Computed values

1. HfZr$_{2}$SiO$_{8}$ [No. 8], in the HfZr$_{2}$TiO$_{8}$ lattice: r²SCAN (remark: doubtful) effective mass of electrons 2.47 m₀
2. MnFe$_{2}$Ni$_{3}$ intermetallic [No. 47], under biaxial strain of +1.5% in the (100) plane: r²SCAN (remark: doubtful: it relaxed to a cell whose proportions differ from the given one's by over 8%) DOS within ~0.2 eV of E$_{F}$ 0.648 states/eV per atom, spin polarisation near the Fermi level -57.48 %, largest local spin magnetic moment μ$_{spin}$ 3.586 μB, strain energy per atom 2.781 meV/atom, mean biaxial stress (tension positive) 3.789 GPa
3. CuPt-ordered InAlP$_{2}$ [No. 160], at a pressure of 1 GPa: GFN1-xTB (tight binding) cell volume per atom 23.5 Å³ per atom
4. PdPb2 [I4/mcm], +4.5% biaxial strain in the (001) plane: r²SCAN DOS within ~0.2 eV of E$_{F}$ 0.541 states/eV per atom, strain energy per atom 31.35 meV/atom, mean biaxial stress (tension positive) 4.342 GPa